First-principles data

GaS (P6₃/mmc), β-GaS structure, uniaxial tensile stress along [0001]
functional: r2SCAN+rVV10
d(Ga–Ga) (most elongated Ga–Ga bond, tensile strain ε = 0%): 2.437 angstrom
d(Ga–Ga) (most elongated Ga–Ga bond, tensile strain ε = 1%): 2.442 angstrom
d(Ga–Ga) (most elongated Ga–Ga bond, tensile strain ε = 1.75%): 2.443 angstrom
d(Ga–Ga) (most elongated Ga–Ga bond, tensile strain ε = 2.5%): 2.441 angstrom
d(Ga–Ga) (most elongated Ga–Ga bond, tensile strain ε = 3.8%): 2.447 angstrom